{"formula": "orthorhombic PdTeCl", "sg": "Pmmn", "xc": "HSEsol", "formation enthalpy [eV/atom]": -0.56}
{"formula": "monoclinic nickel dihydroxide", "sg": "Cm", "xc": "r2SCAN+U+rVV10", "formation enthalpy [eV/atom]": -1.16, "expt.": "Ni(OH)2 (P-3m1): formation enthalpy -129.1 kcal/mol (298 K, EMF and calorimetry)"}
{"formula": "triclinic Mn7CuO12", "sg": "P1", "xc": "DFT-r2SCAN", "formation enthalpy [eV/atom]": -1.92}
{"formula": "orthorhombic Ba3Te4", "sg": "Immm", "xc": "DFT-PBE", "formation enthalpy [eV/atom]": -1.46}